Simulation summary

Calculations on HfTiGe2O8 (space group I-4) (+1.6% (001) biaxial strain, out-of-plane dimension fixed) with DFT-PBEsol yield a theoretical band gap of 2.5 eV. With DFT-r2SCAN, we obtain for Sn3SeTe2 (space group P-3m1) (using the Ge3SeTe2 cell parameters) a mean distance to the nearest neighbour of 2.964 Å and a mean distance from the Sn site to its first shell of neighbours of 2.979 Å. Calculations on CaNi2Sb2 (space group P4/nmm) with DFT-HSE06 yield a theoretical band gap of 0.0 eV. Calculations on W2MoSe4Te2 (space group P3m1) (+0.75% biaxial strain parallel to (0001)) with SevenNet-0+D3(BJ) (machine-learned potential) yield a volume of 22 Å³/atom. Calculations on Cs2YScSe4 (space group P-3m1) (+3.6% biaxial strain in the (11-20) plane) with DFT-HSE06 yield a theoretical band gap of 2.4 eV. Calculations on InCuFe2S4 (space group I-42m) with MACE-MPA-0 (machine-learned potential) (remark: without LO-TO splitting) yield a highest zone-center phonon of 293 cm-1. Calculations on AmNTe (space group P4/nmm) with HSEsol yield a magnetic moment of 1.5 μB/atom. Calculations on Al2InGaSe2S2 (space group P1) with HSE06+D3 yield an energy relative to the Cm order with 0% unlike pairs of -7.385 meV/atom. With DFT-PBEsol, we obtain for AgCNS (space group C2/c) (uniaxially strained by +1.5% along [100]) a theoretical smallest direct gap of 2.530 eV. Calculations on CsPbCO3H (space group P-6m2) (under 4.5 GPa) with DFT (LDA) yield an electron effective mass of 0.08 m_e. With BLYP, we obtain for NbAg4 (space group C2/m) (on the lattice of VAg4) a density of states within about 0.4 eV of the Fermi level of 0.826 states/eV per atom. Calculations on Ga4Se3S (space group P63mc) (uniaxially strained by -2.4% along [1-100]) with r²SCAN+D3(BJ) yield a hole mass (harmonic mean over directions) of 0.369 m_e, an energy relative to the unstrained cell of 4.530 meV/atom and a uniaxial stress, positive in tension of -2.503 GPa.